First-principles data

1. Hf0.25Zr0.75O2 (polar orthorhombic Pca2₁) doped with Al on 6.25% of the cation sublattice and charge-balanced by vacancies on 1.56% of O sites, fully relaxed, one Zr23Hf7Al2O63 special quasirandom structure (SQS), single-domain, x_1 along the long axis and x_3 along P, with P referenced to fluorite: r2SCAN (remark: not checked against measurements) C11 303 GPa, C22 385 GPa, C33 395 GPa, C23 132 GPa, C13 92 GPa, C12 120 GPa
2. amorphous In-Ga-Zn oxide (In:Ga:Zn = 4:1:1), O atom (bonded to 2 In, 1 Ga and 1 Zn at 1.84 to 2.52 Å), defect-free, quenched sample 5: LAK on r²SCAN geometries (remark: such values missed their lab check; a learned potential made the glass) ¹⁷O quadrupolar coupling constant C_Q -3.04 MHz
3. WCl5 on an otherwise clean Pd(111) surface, not dissociated, surface concentration 0.95E14 cm-2: rev-vdW-DF2 (remark: the same calculation in r2SCAN+rVV10 missed its lab check) adsorption energy (negative if bound) -3.14 eV
4. bixbyite diindium trioxide (Ia-3), N-on-O substitution complexed with a N-on-O substitution, charge +2, spin 1, about C2 symmetry, nucleus: N with 1 N at 1.29 Å and 3 In at 2.25 to 2.47 Å, part of the defect and with the most spin, mean of 2 alike: HSE06 a_iso(¹⁴N) 11.9 MHz, dipolar hyperfine coupling T of ¹⁴N (A∥ = A_iso + 2T) -11.2 MHz, ¹⁴N quadrupole coupling constant e²qQ/h 0.79 MHz, quadrupole asymmetry parameter 0.01, N↑ − N↓ in the atom's Voronoi cell 0.836 electrons, site-projected net spin of s character (PAW sphere) 0.018 electrons
5. Be at the coincidence interface of Cu(111) with N-terminated TiN(111), most stable interstitial site, one solute atom per 0.66 nm², matched at 4:3 surface cells, rotated by 30°, TiN strained by -2.4% and -2.4%: r2SCAN (remark: not checked against measurements; an idealized interface, with no sites tried inside the TiN) segregation energy relative to a substitutional site in bulk Cu (negative = favorable segregation) -0.12 eV
6. niobium(III) nitride (NbN) (P-6m2), Zr diffusing by the vacancy mechanism, substitutional on the Nb site, paired with a Nb vacancy, chemical potentials limited by the elemental phases or spontaneous vacancy formation, competing compounds neglected: RPBE on r²SCAN geometries (remark: the same calculation in r2SCAN missed its lab check; diffusion in real samples may be far faster) Ea for diffusion, equilibrium cv, Nb-rich 5.66 eV, Ea for diffusion, equilibrium cv, N-rich 3.75 eV
7. Mn in fcc Cu: grain-boundary diffusion, Σ9 (114)[1-10] symmetric tilt: r2SCAN (remark: this method missed its lab check; may depend on the cell's width) activation energy difference relative to bulk diffusion, along the easiest direction -0.32 eV, activation enthalpy of s·δ·Dgb relative to volume diffusion, lowest-energy direction -0.61 eV
8. polar Pca2₁ HfO2 with cation-site Al and anion-site H fractions of 3.12% and 1.56% respectively, fully relaxed, single Hf31AlO63H SQS: LDA (remark: not checked against measurements) VRH bulk modulus 231 GPa, arithmetic mean of the Voigt and Reuss shear moduli 117 GPa
9. hydroxylated rutile SnO2(110), with 4.7 terminal OH and 4.7 bridging OH per nm², reaction O-H* + WF6 → O-WF5* + HF (first ligand exchange), 1.29 nm² cell: r²SCAN+rVV10 (remark: sensitive to the slab's thickness) product-state bond length of the newly formed W–O bond 1.78 Å
10. amorphous Ga-Zn-O with Ga:Zn = 5:1, O atom (bonded to 3 Ga; 2.83 Å from the defect) at an O vacancy holding one H (charge -1; as H on metal; the missing O was bonded to 3 Ga; nearest metals Ga at 1.6 Å, Ga at 1.7 Å, Ga at 2.2 Å, Ga at 3.2 Å and Ga at 3.3 Å): r2SCAN (remark: not checked against measurements; a learned potential made the glass; metals trap two of the electrons; without the cell's charged background, about 0.2 eV higher per unit of positive charge; with the core hole its sign may differ) initial-state O 1s core-level shift (CLS) from the mean O binding energy in the defect-free film 0.31 eV, change in the atom's initial-state O 1s binding energy on introducing the defect -0.09 eV
11. amorphous SiO2 between TiN(001) electrodes with 1.7 more O per nm², Ti atom (bonded to 1 O at 1.84 Å and 5 N at 2.10 to 2.22 Å; bonded to the added O; in the electrode's outer plane) at interstitial O (1.8 Å into the amorphous SiO2 from the electrode's outer plane) in a stack: r²SCAN ΔSCF (remark: atoms' shifts narrowly missed their lab check; one small model of the interface) defect-induced shift in the Ti 2p binding energy of the same atom 0.60 eV
12. SiO2(101) (α-cristobalite, 4.9 single silanols/nm²), band of the Si-O stretch of O bonded to Ru and Si (one mode per cell) at the reacting site after the step O-H* + RuCpEt(CO)2 → O-Ru(C5H5)(CO)2* + C2H6, simulation cell of 1.6 nm²: rev-vdW-DF2 (remark: the product may have lower forms) bond length averaged over the stretching bonds 1.615 Å
13. 4H-carborundum, Pd-on-Si substitution, 4H polytype, charge +1, spin 1/2, on the hexagonal site of Si, about C3v symmetry, nucleus: Pd with 4 C at 2.02 to 2.09 Å, part of the defect, 2.09 Å from the atom with the most spin: r²SCAN on HSE06 geometries N↑ − N↓ in the atom's Voronoi cell 0.261 electrons
14. CuCl2 (001), reaction Cu(Me2amd)2* → Cu vacancy + Cu(Me2amd)2(g) (Me2amd = N,N'-dimethylacetamidinate) at a top Cu atom (originally bonded to 4 Cl), cell area 1.67 nm²: rev-vdW-DF2//r²SCAN+rVV10 (remark: not checked against measurements; a lower magnetic state may exist; a state is an ion pair, not a neutral adsorbed molecule; a state may be metastable; an electron also moves, which the equation doesn't show; its electronic state is in doubt) energy to desorb the etch product 2.68 eV
15. amorphous-phase Ga2O3, O atom (bonded to 4 Ga; 3.70 Å from the defect) at an O vacancy (charge +2; the missing O was bonded to 3 Ga; nearest metals Ga at 1.9 Å, Ga at 2.4 Å, Ga at 2.7 Å, Ga at 3.0 Å and Ga at 3.2 Å): LAK on r²SCAN geometries (remark: such values missed their lab check; a learned potential made the glass) ¹⁷O quadrupolar coupling constant C_Q -2.45 MHz
16. the second transition state in the aqueous cleavage of the Si-O bond of Si(OH)2F-OSiH3 (a cluster model of SiO2) by OH⁻, 6 further explicit waters, etchant at 1 mol/L, associative path; at this point: H transfer: B3LYP-D4/C-PCM Si-O bond distance (bond to the leaving group) 1.664 Å, magnitude of the unstable-mode frequency 648 cm^-1
17. amorphous mixed oxide of indium, gallium and zinc in the atomic proportions 5:1:6, O atom (bonded to 2 In and 2 Zn; 3.15 Å from the defect) at an O vacancy (charge +2; the missing O was bonded to 4 Zn; nearest metals Zn at 2.0 Å, Zn at 2.1 Å, Zn at 2.1 Å, Zn at 2.3 Å and Ga at 3.3 Å): r2SCAN (remark: not checked against measurements; a learned potential made the glass; without the cell's charged background, about 0.2 eV higher per unit of positive charge; with the core hole its sign may differ) initial-state O 1s core-level shift (CLS) from the mean O binding energy in the defect-free film 0.24 eV, change in the atom's initial-state O 1s binding energy on introducing the defect 0.10 eV
18. inward sulfur diffusion at ZrSi2(021) (Si-terminated), cell axes ordered c < a < b, 1.6 S/nm², inward from its most stable site on the surface to its most stable site up to 2.58 Å deep: rev-vdW-DF2 (remark: not checked against measurements) overall electronic energy barrier (w/o ZPVE) 4.72 eV, shift in activation energy due to zero-point vibrations -0.01 eV, prefactor of the rate constant at 300 °C 3.9e+12 s⁻¹
19. product complex for the gas-phase abstraction reaction ReCl5 + CH3 → ReCl4 + CH3Cl, spin multiplicity 4: r²SCAN-D4//ωB97X-D3(BJ) (remark: not checked against measurements; strong spin-orbit coupling is left out) enthalpy relative to the separated reactants at 298 K -114.0 kJ mol⁻¹
20. polar orthorhombic HfO2 (No. 29) with Y on 12.5% of cation sites, filling adjacent cation planes perpendicular to the b axis one after another, and compensating vacancies on 3.12% of O sites, stress-free Hf28Y4O62 supercell, uniform polarization switching through the Pbcm phase, oxygen passing through the cation planes: r2SCAN (remark: not checked against measurements) ferroelectric switching barrier 174.6 meV per formula unit, end-point energy difference of the switching path (final minus initial) at fixed dopant arrangement 15.9 meV per formula unit, spontaneous polarization Ps (half the switched charge along c) 70.0 μC cm⁻²
21. zirconium(IV) carbide (ZrC) (Fm-3m), neutral Zr vacancy: r2SCAN (remark: not checked against measurements; a lower resting form isn't counted; the vacancy reconstructs) E_f (bulk Zr reference) 8.25 eV
22. a free-standing (001) film of 6 cation layers cut from monoclinic (P21/c) Hf0.5Zr0.5O2, Hf and Zr in alternate planes, 2×1 cell, bare, doped with 1 Ti for Hf per 53 Å² cell, dopants in the middle layers: r²SCAN+rVV10 (remark: not checked against measurements) ΔE_sol (host + rutile TiO2 → doped host + monoclinic HfO2) 0.241 eV per Ti
23. F⁻-induced cleavage of the Si-C bond of SiF3-CH2OH in water (cluster model of an as-deposited or plasma-treated low-k film), with 3 extra explicit water molecules and 1 M etchant, via an associative route: ωB97M-V/C-PCM//B3LYP-D4 (remark: this method missed its lab check; the change with temperature is unreliable) log10 of the reaction rate per bond in 1/s from the Eyring equation at 80 °C with 1 M etchant -5.4
24. the reaction Al(iPr-amd)(CH3)2* → Al(iPr-amd)(CH3)* + CH3* on Al-terminated NiAl(100), iPr-amd: N,N'-diisopropylacetamidinate: harmonic transition-state theory on RPBE//rev-vdW-DF2 (remark: the reactant is unbound in this method, so this means little) decadic logarithm of the forward rate coefficient in s⁻¹ at 200 °C 8.9, decadic logarithm of the forward rate coefficient in s⁻¹ at 300 °C 9.7, decadic logarithm of the forward rate coefficient in s⁻¹ at 400 °C 10.2